{"formula": "Al3GaSb2As2", "sg": "Amm2", "xc": "DFT-r2SCAN", "reciprocal of the direction-averaged inverse hole effective mass [m_0]": 0.243, "E_mix (ref. Al2SbAs and Ga2SbAs, both Cmmm) [meV/atom]": 5.145}
{"formula": "intermetallic Ru5Pt4", "sg": "I4/mmm", "case": "(001) face, 7.6 Å film", "xc": "DFT-PBEsol", "remark": "doubtful", "DOS near E_F (about ±0.2 eV) [states/eV per atom]": 1.146}
{"formula": "tantalum phosphide (TaP)", "sg": "I41md", "case": "Mn substituting for Ta (Mn_Ta), 1 in 18", "xc": "r²SCAN+rVV10", "remark": "doubtful: the moment doesn't fit the electron count, so bands are partly filled on this k-mesh", "total spin magnetic moment of the cell [Bohr magnetons]": 2.772, "largest atomic spin magnetic moment [Bohr magnetons]": 3.345}
{"formula": "WOBr2I2", "sg": "C2/m", "case": "Se substituting for Br, 1 in 10", "xc": "r²SCAN+rVV10", "a-axis length [Å]": 13.28, "unit-cell edge length b [Å]": 3.754, "c lattice constant [Å]": 9.151, "mean distance between the dopant and the closest atom [Å]": 2.276, "volumetric strain based on volume per atom [%]": 0.354}